Computed values

Compound & System & Method & Remark & Lowest-formation-energy charge state with the Fermi level at the valence band edge of amorphous InGaZnO$_{4}$ [e] & Equilibrium charge state at E$_{F}$ = E$_{C}$ in a-InGaZnO$_{4}$ [e] \\
\hline
V_O near the a-SiO$_{2}$/a-InGaZnO$_{4}$ interface, model 2 & 3.4 Å into the amorphous InGaZnO4 from interface 2 & HISS & one site in one model; shallow levels aren't counted; includes a wider rearrangement of the stack; a lower structure may be missing & 2 & 0.00 \\